First-principles data

CuRh4Sc5 (P4/mmm, tetragonal) by r²SCAN → unscreened plasma frequency 4.42 eV, rms Fermi velocity ⟨v_F²⟩^(1/2) 5.85 ×10⁵ m/s, ρ0 × λ 15.6 ×10⁻¹⁶ Ω m², ħω_p,min 4.26 eV, max. plasma freq. 4.71 eV, resistivity scaling figure of merit ρλ for the best axis 14.4 ×10⁻¹⁶ Ω m²
InSb3 (Cmcm) by r²SCAN+rVV10 → unscreened plasma frequency 5.06 eV, rms Fermi velocity ⟨v_F²⟩^(1/2) 8.86 ×10⁵ m/s, ρ0 × λ 18.9 ×10⁻¹⁶ Ω m², ħω_p,min 3.87 eV, max. plasma freq. 6.70 eV, resistivity scaling figure of merit ρλ for the best axis 11.5 ×10⁻¹⁶ Ω m²
CuInPPd4 (P4/mmm, tetragonal) by r²SCAN → unscreened plasma frequency 5.35 eV, rms Fermi velocity ⟨v_F²⟩^(1/2) 7.82 ×10⁵ m/s, ρ0 × λ 14.9 ×10⁻¹⁶ Ω m², ħω_p,min 5.16 eV, max. plasma freq. 5.72 eV, resistivity scaling figure of merit ρλ for the best axis 13.5 ×10⁻¹⁶ Ω m²
Au2InSnBi (C2/m) by r²SCAN+rVV10 → unscreened plasma frequency 5.37 eV, rms Fermi velocity ⟨v_F²⟩^(1/2) 8.41 ×10⁵ m/s, ρ0 × λ 15.4 ×10⁻¹⁶ Ω m², ħω_p,min 4.45 eV, max. plasma freq. 6.15 eV, resistivity scaling figure of merit ρλ for the best axis 12.4 ×10⁻¹⁶ Ω m²
MgPd3Sn4Sr2 (P-4m2, tetragonal) by r²SCAN → unscreened plasma frequency 4.81 eV, rms Fermi velocity ⟨v_F²⟩^(1/2) 6.87 ×10⁵ m/s, ρ0 × λ 15.1 ×10⁻¹⁶ Ω m², ħω_p,min 3.86 eV, max. plasma freq. 5.22 eV, resistivity scaling figure of merit ρλ for the best axis 12.6 ×10⁻¹⁶ Ω m²
SrAuGa3 (I4mm) by r²SCAN → unscreened plasma frequency 5.90 eV, rms Fermi velocity ⟨v_F²⟩^(1/2) 9.07 ×10⁵ m/s, ρ0 × λ 13.2 ×10⁻¹⁶ Ω m², ħω_p,min 5.36 eV, max. plasma freq. 6.16 eV, resistivity scaling figure of merit ρλ for the best axis 11.7 ×10⁻¹⁶ Ω m²
Co2Sn13 (P-1, triclinic) by r²SCAN → unscreened plasma frequency 3.14 eV, rms Fermi velocity ⟨v_F²⟩^(1/2) 5.15 ×10⁵ m/s, ρ0 × λ 28.3 ×10⁻¹⁶ Ω m², ħω_p,min 2.03 eV, max. plasma freq. 4.01 eV, resistivity scaling figure of merit ρλ for the best axis 18.7 ×10⁻¹⁶ Ω m²
AlMg16Sr2 (R3m, rhombohedral) by r²SCAN → unscreened plasma frequency 3.32 eV, rms Fermi velocity ⟨v_F²⟩^(1/2) 5.08 ×10⁵ m/s, ρ0 × λ 24.6 ×10⁻¹⁶ Ω m², ħω_p,min 3.26 eV, max. plasma freq. 3.42 eV, resistivity scaling figure of merit ρλ for the best axis 22.1 ×10⁻¹⁶ Ω m²
Y2TaC2 (C2/c) by r²SCAN → unscreened plasma frequency 2.39 eV, rms Fermi velocity ⟨v_F²⟩^(1/2) 3.13 ×10⁵ m/s, ρ0 × λ 28.5 ×10⁻¹⁶ Ω m², ħω_p,min 2.14 eV, max. plasma freq. 2.67 eV, resistivity scaling figure of merit ρλ for the best axis 23.6 ×10⁻¹⁶ Ω m²
NbAg2Zn3 (P4/mmm) by r²SCAN → unscreened plasma frequency 6.05 eV, rms Fermi velocity ⟨v_F²⟩^(1/2) 7.60 ×10⁵ m/s, ρ0 × λ 11.2 ×10⁻¹⁶ Ω m², ħω_p,min 5.21 eV, max. plasma freq. 6.43 eV, resistivity scaling figure of merit ρλ for the best axis 10.3 ×10⁻¹⁶ Ω m²
IrPtGe (F-43m) by r²SCAN → unscreened plasma frequency 7.32 eV, rms Fermi velocity ⟨v_F²⟩^(1/2) 10.4 ×10⁵ m/s, ρ0 × λ 9.68 ×10⁻¹⁶ Ω m²
Tb3Ni13B2 (P6/mmm) by r²SCAN → unscreened plasma frequency 2.57 eV, rms Fermi velocity ⟨v_F²⟩^(1/2) 2.50 ×10⁵ m/s, ρ0 × λ 20.7 ×10⁻¹⁶ Ω m², ħω_p,min 2.49 eV, max. plasma freq. 2.60 eV, resistivity scaling figure of merit ρλ for the best axis 20.4 ×10⁻¹⁶ Ω m²
Ag2MnSbSe4 (Pmn2_1, orthorhombic) by r²SCAN+rVV10 → unscreened plasma frequency 0.74 eV, rms Fermi velocity ⟨v_F²⟩^(1/2) 1.91 ×10⁵ m/s, ρ0 × λ 190 ×10⁻¹⁶ Ω m², ħω_p,min 0.39 eV, max. plasma freq. 1.14 eV, resistivity scaling figure of merit ρλ for the best axis 88.5 ×10⁻¹⁶ Ω m²
YCoBC (P4/nmm) by r²SCAN → unscreened plasma frequency 3.40 eV, rms Fermi velocity ⟨v_F²⟩^(1/2) 3.12 ×10⁵ m/s, ρ0 × λ 15.3 ×10⁻¹⁶ Ω m², ħω_p,min 1.60 eV, max. plasma freq. 4.01 eV, resistivity scaling figure of merit ρλ for the best axis 11.2 ×10⁻¹⁶ Ω m²
AgAlY3 (Cmcm, orthorhombic) by r²SCAN → unscreened plasma frequency 1.82 eV, rms Fermi velocity ⟨v_F²⟩^(1/2) 2.15 ×10⁵ m/s, ρ0 × λ 36.1 ×10⁻¹⁶ Ω m², ħω_p,min 1.24 eV, max. plasma freq. 2.05 eV, resistivity scaling figure of merit ρλ for the best axis 29.5 ×10⁻¹⁶ Ω m²
FeNi4Pt (Cmmm, orthorhombic) by r²SCAN → unscreened plasma frequency 5.88 eV, rms Fermi velocity ⟨v_F²⟩^(1/2) 4.95 ×10⁵ m/s, ρ0 × λ 9.07 ×10⁻¹⁶ Ω m², ħω_p,min 5.69 eV, max. plasma freq. 5.98 eV, resistivity scaling figure of merit ρλ for the best axis 8.01 ×10⁻¹⁶ Ω m²